Computed values

Formula  Space group  observed  Functional  Result
Dy₂PCl₂  P-3m1  -  DFT-r2SCAN  mean atomic volume 25.5 Å3/atom
bismuth pyrotitanate (Bi₂Ti₂O₇)  P4₁2₁2  Bi2Ti2O7 (Fd-3m): band gap = 3.0 eV  DFT-HSE06  calculated minimum direct band gap 3.83 eV